ilmenite-type ZnSnO3 (space group R-3) was studied in Boltzmann equation in r²SCAN, where its ratio of coherence conductivity κc to total lattice thermal conductivity κL at room temperature (BTE with the r2SCAN functional) equals 4.81 %, its κL,max/κL,min at room temperature (r2SCAN, BTE) equals 1.34, its lattice thermal conductivity along the least conductive direction at room temperature (BTE, r2SCAN) equals 5.62 W/mK, its mean relative phonon linewidth at room temperature (BTE, r2SCAN) equals 2.28 % and its r²SCAN-calculated mean κph at room temperature equals 6.9 W/mK.
Within r²SCAN, triclinic CaGd4O7 (space group No. 2) (remark: the magnetic order is undecided) is found to have a max. atomic moment of 6.86 μB, a μ_0M_s of 0.23 T and an energetic preference for ferromagnetism over the lowest-lying alternative ordering of -4 meV per magnetic atom.
A (01-11) slab of trigonal Sc3CuGa2 (space group No. 164) was studied in r²SCAN, where its work function φ equals 3.4 eV.
Within r²SCAN+rVV10, calibrated, Sr4CoSbO8 (space group Cmmm) is found to have a ¹²¹Sb isomer shift of 8.21 mm/s.